wurtzite HgS, ε = -3.6% along [11-20], all other strain components zero by Stillinger-Weber (force field) → E_strain 10.82 meV/atom, uniaxial stress (+ tensile, − compressive) -3.903 GPa
Sc2AgGeN4 in P-6m2, +0.75% shear strain between [0001] and [11-20] by DFT (PBEsol) → E_strain 0.141 meV/atom, shear stress σs 0.488 GPa
Bi3SbTe6 in R3m, +2% biaxial strain in (0001), no Poisson relaxation by GFN1-xTB (tight binding) → E_strain 7.127 meV/atom, mean biaxial stress (tension positive) 1.796 GPa
VWN2 in Imm2, +2% biaxial strain in the (010) plane, other dimensions held by PET-OMAD-S (machine-learned potential) → E_strain 16.98 meV/atom, mean biaxial stress (tension positive) 14.01 GPa
HfTiGe2 in Pmma, +3.6% biaxial strain in the (001) plane, other dimensions held by MACE-MPA-0 (machine-learned potential) (remark: doubtful) → E_strain 44.13 meV/atom, mean biaxial stress (tension positive) 9.892 GPa
Co6TiSiGe5 in P6mm, uniaxial strain ε = +0.75% along [0001] by SevenNet-l3i5 (machine-learned potential) → E_strain 0.656 meV/atom, uniaxial stress (+ tensile, − compressive) 2.176 GPa
AlInO3 in R3c, uniaxial strain ε = -1.5% along [11-20] by DFT-LDA → E_strain 2.164 meV/atom, uniaxial stress (+ tensile, − compressive) -4.659 GPa
SnGe3 in P-3m1, +4.5% biaxial strain in (0001), no Poisson relaxation by DFT (PBE) → E_strain 38.81 meV/atom, mean biaxial stress (tension positive) 4.615 GPa
HfZrO4 in P-4m2, +1.5% biaxial strain in (001), no Poisson relaxation by SevenNet-0+D3(BJ) (machine-learned potential) → E_strain 8.780 meV/atom, mean biaxial stress (tension positive) 8.178 GPa
In2SeS in P-6m2, +1.6% biaxial strain in (0001), no Poisson relaxation by SevenNet-l3i5+D3(BJ) (machine-learned potential) → E_strain 4.471 meV/atom, mean biaxial stress (tension positive) 1.539 GPa
Cd2SSe in C2/m, -0.75% biaxial strain in the (100) plane by PET-OMat-S (machine-learned potential) → E_strain 0.759 meV/atom, mean biaxial stress (tension positive) -0.759 GPa
H2PbAlO2F3 in P-1, +2.4% biaxial strain in the (001) plane by DFT (PBE) → E_strain 3.027 meV/atom, mean biaxial stress (tension positive) 1.716 GPa
MnVO4 in P21/c, +2.4% biaxial strain in the (010) plane by MACE-MPA-0 (machine-learned potential) → E_strain 8.459 meV/atom, mean biaxial stress (tension positive) 5.325 GPa
ZnS in P3m1, biaxial ε∥ = -2%, (0001) plane by DFT (PBEsol) → E_strain 8.304 meV/atom, mean biaxial stress (tension positive) -3.321 GPa
TlSbO2 in P4mm, -2.25% biaxial strain in the (001) plane by PBEsol+D3(BJ) → E_strain 10.47 meV/atom, mean biaxial stress (tension positive) -4.427 GPa
ZrSiO4 in I41/amd, +1.5% biaxial strain in the (100) plane, other dimensions held by rigid-ion Morse (force field) → E_strain 9.140 meV/atom, mean biaxial stress (tension positive) 8.555 GPa
CuIn2GeO6 in P-6m2, biaxial ε∥ = -2.4%, (0001) plane by CHGNet 0.3.0 (machine-learned potential) → E_strain 4.186 meV/atom, mean biaxial stress (tension positive) -2.472 GPa
SiGe7 in Pmm2, biaxial ε∥ = -0.5%, (001) plane by MACE-MPA-0 (machine-learned potential) → E_strain 0.595 meV/atom, mean biaxial stress (tension positive) -0.834 GPa
WS2 in P63/mmc, biaxial ε∥ = +1.2%, (0001) plane by MACE-MPA-0+D3(BJ) (machine-learned potential) → E_strain 4.888 meV/atom, mean biaxial stress (tension positive) 3.537 GPa
Mo3W5N8 in C2/m, ε = +2.4% along [001], all other strain components zero by MACE-MPA-0 (machine-learned potential) → E_strain 16.69 meV/atom, uniaxial stress (+ tensile, − compressive) 21.75 GPa
TiAsCl in P3m1, biaxial ε∥ = -1%, (0001) plane by PBE+D3(BJ) → E_strain 1.909 meV/atom, mean biaxial stress (tension positive) -1.298 GPa
CdMg4O5 in I-4m2, biaxial ε∥ = -1.6%, (001) plane by SCAN → E_strain 1.946 meV/atom, mean biaxial stress (tension positive) -1.513 GPa
Cd3Zn2S5 in R3m, uniaxial strain ε = +2% along [11-20] by Stillinger-Weber (force field) → E_strain 2.955 meV/atom, uniaxial stress (+ tensile, − compressive) 2.119 GPa
MgZnSi2N4 in P21, uniaxial strain ε = +0.8% along [100] by DFT (PBEsol) → E_strain 0.551 meV/atom, uniaxial stress (+ tensile, − compressive) 2.214 GPa